Simulation summary

ωB97M(2)//PBE0-D3(BJ) run on the gas-phase reaction SiHMe(OEt)2 → SiH2Me(OEt) + MeCHO (remark: not checked against measurements) finished: reaction enthalpy at 298 K = 176.2 kJ/mol
optB88-vdW//PBE0-D3(BJ) run on gas-phase reaction SiI3OCH(CH3)2 → CH3CHCH2 + SiI3OH (remark: not checked against measurements) finished: reaction enthalpy at 298 K = 71.5 kJ/mol
ωB97M(2)//PBE0-D3(BJ) run on gas-phase reaction AlH(N(CH3)2)2 → AlH(N(CH3)2)(CH3N) + CH3 (remark: not checked against measurements) finished: reaction enthalpy at 298 K = 369.4 kJ/mol
PBE0-D3(BJ) run on gas-phase reaction Y(dmap)3 + H2O → Y(OH)(dmap)2 + Hdmap, dmap: 1-dimethylamino-2-propoxo (remark: not checked against measurements) finished: reaction enthalpy at 298 K = 42.2 kJ/mol, reaction entropy at 298 K and 1 bar = 67 J/(mol K)
ωB97M(2)//PBE0-D3(BJ) run on gas-phase reaction SnCl3(OEt) → SnCl3(OH) + C2H4 (remark: not checked against measurements) finished: reaction enthalpy at 298 K = 61.0 kJ/mol
rev-vdW-DF2//PBE0-D3(BJ) run on gas-phase reaction CH3CHO → CH3 + HCO finished: reaction enthalpy at 298 K = 349.1 kJ/mol
r2SCAN-D4//ωB97X-D3(BJ) run on ligand-exchange pathway from HfI₄ + AlH(CH₃)₂ to HfHI₃ + Al(CH₃)₂I in the gas phase (remark: not checked against measurements) finished: reaction enthalpy at 298 K = 29.9 kJ/mol
optB88-vdW//PBE0-D3(BJ) run on gas-phase reaction Al(N(CH3)2)2(MeCp) → Al(MeCp) + CH3N(CH3)N(CH3)CH3 (remark: not checked against measurements) finished: reaction enthalpy at 298 K = 251.5 kJ/mol
optB88-vdW//PBE0-D3(BJ) run on gas-phase reaction Al(CH3CH(CH3)O)(C2H5)2 → Al(CH3CH(CH3)O)(C2H5) + C2H5 (remark: not checked against measurements) finished: reaction enthalpy at 298 K = 294.7 kJ/mol
PBE0-D3(BJ) run on gas-phase reaction Ga(OMe)3 + H2O → Ga(OH)(OMe)2 + MeOH (remark: not checked against measurements) finished: reaction enthalpy at 298 K = -3.7 kJ/mol, reaction entropy at 298 K and 1 bar = 16 J/(mol K)
r2SCAN-D4//PBE0-D3(BJ) run on gas-phase reaction Fe(iPr-amd)2 + HF → FeF(iPr-amd) + HiPr-amd, iPr-amd: N,N'-diisopropylacetamidinato (remark: not checked against measurements) finished: reaction enthalpy at 298 K = -10.0 kJ/mol
ωB97M-V//PBE0-D3(BJ) run on gas-phase reaction CH2CHCHCHCCH → CH2CHCCCCH + H2 (remark: not checked against measurements) finished: reaction enthalpy at 298 K = 180.1 kJ/mol
CCSD(T)//ωB97X-D3(BJ) run on gas-phase reaction of Ru(CO)₃ with CH₃CH₂I giving the oxidative-addition product Ru(C₂H₅)I(CO)₃ (remark: the same calculation in ωB97M-V missed its lab check on transition metals' reaction enthalpies) finished: reaction enthalpy at 298 K = -224.7 kJ/mol
ωB97M-V//PBE0-D3(BJ) run on the gas-phase reaction TeH(NEtMe) → TeH2 + MeN=CHMe (remark: not checked against measurements) finished: reaction enthalpy at 298 K = 20.3 kJ/mol, Gibbs energy of reaction at 298 K and 1 bar = -26 kJ/mol, Gibbs energy of reaction at 500 K and 1 bar = -59 kJ/mol, Gibbs energy of reaction at 700 K and 1 bar = -90 kJ/mol
ωB97M-V//PBE0-D3(BJ) run on gas-phase reaction TeH(NMe2) → TeH2 + MeN=CH2 (remark: not checked against measurements) finished: reaction enthalpy at 298 K = 40.0 kJ/mol, Gibbs energy of reaction at 298 K and 1 bar = -7 kJ/mol, Gibbs energy of reaction at 500 K and 1 bar = -39 kJ/mol, Gibbs energy of reaction at 700 K and 1 bar = -70 kJ/mol
CCSD(T)//PBE0-D3(BJ) run on gas-phase reaction SiF3(NEtMe) → SiF3(NHMe) + C2H4 (remark: not checked against measurements) finished: reaction enthalpy at 298 K = 73.5 kJ/mol
rev-vdW-DF2//PBE0-D3(BJ) run on gas-phase reaction WOI4 → WI4 + O (remark: not checked against measurements) finished: reaction enthalpy at 298 K = 619.9 kJ/mol
r2SCAN-D4//ωB97X-D3(BJ) run on gas-phase ligand exchange Ti(N(CH3)2)4 + AlCl3 → Ti(N(CH3)2)3Cl + Al(N(CH3)2)Cl2 (remark: not checked against measurements) finished: reaction enthalpy at 298 K = -58.7 kJ/mol
r2SCAN-D4//PBE0-D3(BJ) run on gas-phase reaction MoO2Br2 → MoOBr2 + O (remark: not checked against measurements) finished: reaction enthalpy at 298 K = 622.3 kJ/mol
ωB97M(2)//PBE0-D3(BJ) run on gas-phase reaction TiHI3 → TiI2 + HI (remark: not checked against measurements) finished: reaction enthalpy at 298 K = 210.1 kJ/mol
PW6B95-D3(BJ)//ωB97X-D3(BJ) run on ligand-exchange pathway from MoF₅ + Al(CH₃)₂Cl to MoClF₄ + Al(CH₃)₂F in the gas phase (remark: not checked against measurements) finished: reaction enthalpy at 298 K = -30.0 kJ/mol
PBE0-D3(BJ) run on the gas-phase reaction SnMe3Et → SnHMe3 + C2H4 (remark: not checked against measurements) finished: reaction enthalpy at 298 K = 119.0 kJ/mol, reaction entropy at 298 K and 1 bar = 140 J/(mol K)
ωB97M-V//PBE0-D3(BJ) run on gas-phase reaction TiCp2HMe → TiCp2 + CH4 (remark: not checked against measurements; unsure, as CCSD(T) disagrees) finished: reaction enthalpy at 298 K = -23.5 kJ/mol, Gibbs energy of reaction at 298 K and 1 bar = -70 kJ/mol, Gibbs energy of reaction at 500 K and 1 bar = -100 kJ/mol, Gibbs energy of reaction at 700 K and 1 bar = -127 kJ/mol
PBE0-D3(BJ) run on gas-phase reaction BH2OC(CH3)(CHC(CH3)(O)) → BHOC(CH3)(CHC(CH3)(O)) + H (remark: not checked against measurements) finished: reaction enthalpy at 298 K = 231.0 kJ/mol, reaction entropy at 298 K and 1 bar = 107 J/(mol K)